Computed values

Formula  Symmetry  Case  Theory  Remark  Result
HfSSe  C2/m  2D form, number of layers: 2  r²SCAN+D3(BJ)  -  cleavage energy 0.3 J/m²
CrBO4  I-4  (100) slab, film thickness 4.6 Å  r2SCAN meta-GGA  -  largest on-site spin moment 1.110 μ_B
Sc4Pd4SnPb  P4/m  -  MS0  -  near-Fermi-level density of states (DOS, window half-width ≈ 0.4 eV) 0.492 states/eV per atom; ΔH_mix relative to Sc2Pd2Sn (P4/mbm) and Sc2Pd2Pb (P4/mbm) -0.256 meV atom⁻¹
Mg6VZnO8  P4/mmm  neutral O vacancy (next to 5 Mg and 1 Zn), 32-atom cell, from the pure elements  r2SCAN meta-GGA  -  energy of formation 6.5 eV
Ti4AlN3 MAX phase  -  substitutional Mn impurity at the Ti site (MnTi) (3-fold site), 12.5% Mn doping  vdW-DF-C09  doubtful: the moment doesn't fit the electron count, so bands are partly filled on this k-mesh  total spin magnetic moment of the cell 0.705 μ_B; largest on-site spin moment 0.651 μ_B
ordered Ti2Mo0.5W0.5P2  P4/m  -  WC  doubtful: it includes the strain energy of another functional's geometry  ΔH_mix relative to Ti2WP2 (P4/mbm) and Ti2MoP2 (P4/mbm) -0.876 meV atom⁻¹
Gd2Ti2O7 pyrochlore  -  substitutional Zr impurity at the Gd site (ZrGd), site fraction 1/8  DFT (PBEsol)  -  substitutional energy 1.2 eV
LiZn2AlO4  I-42m  Pb substituting for Al, 1 in 5  PBE0  -  calculated HOMO-LUMO energy gap ΔEHL 1.640 eV; total spin magnetic moment of the cell 1 μ_B; largest on-site spin moment 0.172 μ_B
NaLi2LaP2  P-3m1  (11-20) slab, film thickness 10.7 Å  HSE06 hybrid DFT  -  calculated energy band gap 1.6 eV
La2NiCuGe2  P-6m2  (11-20) slab, film thickness 6.2 Å  HISS+SOC  doubtful: it includes the strain energy of another functional's geometry  E_surf 1.3 J/m²
Ti5AuIn4  P4/mmm  (110) slab, film thickness 8.3 Å  r2SCAN meta-GGA  -  near-Fermi-level density of states (DOS, window half-width ≈ 0.2 eV) 1.174 states/eV per atom
BaCu4As2  R-3m  substitutional Si impurity at the As site (SiAs), site fraction 1/8  SevenNet-l3i5 (machine-learned potential)  -  substitutional energy 0.1 eV
Ag4Al3  R3  -  rev-vdW-DF2  -  calculated energy band gap 0.0 eV
Sr3Ti2RhO9  P-3m1  substitutional Fe impurity at the Ti site (FeTi), site fraction 1/6  DFT (PBEsol)  doubtful: the cell isn't fully relaxed  near-Fermi-level density of states (DOS, window half-width ≈ 0.4 eV) 0.294 states/eV per atom; spin polarization near the Fermi level -33.98 %; total spin magnetic moment of the cell 4.992 μ_B; largest on-site spin moment 1.841 μ_B
Ca2NiCuSn4  Amm2  (010) slab, film thickness 4.4 Å  DFT (PBEsol)  -  E_surf 0.8 J/m²
Pd5BiSe2  I4/mmm  sheet, 1 layer  r²SCAN+D3(BJ)  -  near-Fermi-level density of states (DOS, window half-width ≈ 0.2 eV) 0.537 states/eV per atom